Computed values

Within SCAN, CaAl2TiO6 (P4/mmm) is found to have a formation energy of -3.0 eV per atom.
Within PBEsol, Ta6AlSiC4 (P-6m2) is found to have a formation energy of -0.6 eV per atom.
YAl5N6 (P2/m) was studied in PBE (remark: doubtful: it includes the strain energy of another functional's geometry), where its formation energy equals -1.2 eV per atom.
La2Fe2Zn3Bi (Cmcm) was studied in PBE, where its formation energy equals -0.2 eV per atom.
Pb2SbNbO6 (Amm2) was studied in PBE (remark: doubtful: it includes the strain energy of another functional's geometry), where its formation energy equals -1.7 eV per atom.
Ba3CrAsSb2 (Cmce) was studied in PBE, where its formation energy equals -0.8 eV per atom.
Within TPSS, Ag2HgSnSe4 (I-42m) (remark: doubtful: it includes the strain energy of another functional's geometry) is found to have a formation energy of -0.2 eV per atom.
L12 Pt3Mn (Pm-3m) (spins ferromagnetic) was studied in PBEsol, where its formation energy equals -0.3 eV per atom.